one N2 molecule on free-standing pristine monolayer InSe, in its physisorption well
functional: r2SCAN+rVV10
COM–sheet midplane separation: 5.95 Å
acute angle of the molecular axis to the layer normal: 82 °
QTAIM charge of the molecule: -0.01 e
closest N(molecule)···Se(sheet) contact: 3.77 Å
N–N bond length of the molecule: 1.099 Å
displacement of the most displaced sheet atom: 0.01 Å